DFT results

Within PBEsol, the band of the Ge-H stretch of GeH bonded to three Ge (one mode per cell) at the reacting site before the step Ge-H* + HfCl4 → Ge-HfCl3* + HCl on H-passivated Ge(111) surface with one H bonded to each top-layer Ge (1.2 nm² surface cell) is found to have a wave number (harmonic) of 1985 cm⁻¹. Within PBEsol at r2SCAN's lattice, a N self-interstitial in gallium nitride (GaN) (charge +2, C1 but nearly Cs symmetry, local vibrational mode: the 3rd highest of 3, an asymmetric Ga-N-Ga stretch, in a phonon gap) (remark: its lab check passed, but had no case like this) is found to have a wave number within the harmonic approximation of 399 cm⁻¹.